dizirconium carbide (R-3m, no. 166), (10-11) surface plane, 11.3 Å thick by DFT (LDA) → near-Fermi-level density of states (DOS, window half-width ≈ 0.2 eV) 0.699 states/eV per atom
Au2SnBi (Pmmn, no. 59) by r2SCAN+SOC → near-Fermi-level density of states (DOS, window half-width ≈ 0.2 eV) 0.394 states/eV per atom
Ca5ZnIn4, (110) film, about 8 Å thick by DFT-HSE06 → near-Fermi-level density of states (DOS, window half-width ≈ 0.2 eV) 0.544 states/eV per atom
Pt5Au (P4/mmm, no. 123), (110) surface plane, 9.9 Å thick by TM (remark: doubtful) → near-Fermi-level density of states (DOS, window half-width ≈ 0.2 eV) 1.477 states/eV per atom
Co4Ga3Al (P4/mmm), (110) surface, 4.0 Å film by PBEsol+SOC → near-Fermi-level density of states (DOS, window half-width ≈ 0.2 eV) 1.532 states/eV per atom, largest local magnetic moment (spin contribution) 0.798 μ_B, largest orbital moment magnitude on any atom 0.108 μ_B
ScPd2In2 (P-3m1) by WC → near-Fermi-level density of states (DOS, window half-width ≈ 0.2 eV) 0.378 states/eV per atom
Ti4Co5Ag (P4/mmm, no. 123), (110) surface plane, 4.2 Å thick by r2SCAN+rVV10 → near-Fermi-level density of states (DOS, window half-width ≈ 0.2 eV) 0.979 states/eV per atom
LuPd2Si (Pnma, no. 62), (100) surface plane, 7.1 Å thick by DFT-PBEsol → near-Fermi-level density of states (DOS, window half-width ≈ 0.2 eV) 0.749 states/eV per atom
Ru3Rh3Co2 (R-3m, no. 166), (11-20) surface plane, 6.6 Å thick by DFT-PBEsol → near-Fermi-level density of states (DOS, window half-width ≈ 0.2 eV) 1.457 states/eV per atom, near-E_F spin polarization -10.67 %, largest local magnetic moment (spin contribution) 1.746 μ_B
Ir2Rh, (001) film, about 11 Å thick by rev-vdW-DF2 → near-Fermi-level density of states (DOS, window half-width ≈ 0.2 eV) 1.106 states/eV per atom
Rh2Co3 (R-3m) by DFT-PBEsol → near-Fermi-level density of states (DOS, window half-width ≈ 0.2 eV) 1.349 states/eV per atom, near-E_F spin polarization -16.39 %, G_H 126.1 GPa, VRH Young's modulus 321.9 GPa, stiffness matrix element C11 456.9 GPa, stiffness matrix element C12 157.6 GPa
Hf2MnIr (P4/mmm, no. 123), (110) surface plane, 11.2 Å thick by DFT-r2SCAN → near-Fermi-level density of states (DOS, window half-width ≈ 0.2 eV) 0.374 states/eV per atom, near-E_F spin polarization -22.44 %, largest local magnetic moment (spin contribution) 3.858 μ_B
CaMnSb2 (P4/nmm, no. 129) by optB86b-vdW (remark: not the ground state) → near-Fermi-level density of states (DOS, window half-width ≈ 0.2 eV) 0.655 states/eV per atom, near-E_F spin polarization -7.47 %, largest local magnetic moment (spin contribution) 3.008 μ_B
CaPd2In7 (I4/mmm, no. 139), (100) surface plane, 4.6 Å thick by DFT-r2SCAN → near-Fermi-level density of states (DOS, window half-width ≈ 0.2 eV) 0.668 states/eV per atom
ScBiSe (P4/nmm), (110) surface, 10.8 Å film by DFT (LDA) → near-Fermi-level density of states (DOS, window half-width ≈ 0.2 eV) 0.507 states/eV per atom
MgAuSb (F-43m, no. 216) by DFT-HSE06 → near-Fermi-level density of states (DOS, window half-width ≈ 0.2 eV) 0.110 states/eV per atom
Zr2NbCN2 (I4/mmm, no. 139), (001) surface plane, 13.7 Å thick by DFT (LDA) → near-Fermi-level density of states (DOS, window half-width ≈ 0.2 eV) 0.299 states/eV per atom
LaCu2, (110) thin film, ca. 13 Å thick by vdW-DF-cx → near-Fermi-level density of states (DOS, window half-width ≈ 0.2 eV) 0.697 states/eV per atom
Mg5Rh6Bi, (010) thin film, thickness ≈ 13 Å, indexed as {110} in the underlying cubic cell, Cd substituted for the outermost Mg by DFT-PBEsol (remark: doubtful) → near-Fermi-level density of states (DOS, window half-width ≈ 0.2 eV) 0.486 states/eV per atom
CoAgAl (I4mm, no. 107), (110) surface plane, 8.2 Å thick by DFT-r2SCAN → near-Fermi-level density of states (DOS, window half-width ≈ 0.2 eV) 0.636 states/eV per atom
Sr2CuO2ClI (I4mm, no. 107), (100) surface plane, 7.9 Å thick by DFT-r2SCAN → near-Fermi-level density of states (DOS, window half-width ≈ 0.2 eV) 0.211 states/eV per atom
ScAlGe (Cmcm, no. 63), (010) surface plane, 9.8 Å thick by MVS → near-Fermi-level density of states (DOS, window half-width ≈ 0.2 eV) 0.284 states/eV per atom
TiW2 (I4/mmm, no. 139), (001) surface plane, 9.5 Å thick by DFT-HSE06 → near-Fermi-level density of states (DOS, window half-width ≈ 0.2 eV) 1.119 states/eV per atom
Sc6NiZn5 (Cmmm, no. 65), (010) surface plane, 20.8 Å thick by DFT-HSE06 → near-Fermi-level density of states (DOS, window half-width ≈ 0.2 eV) 0.540 states/eV per atom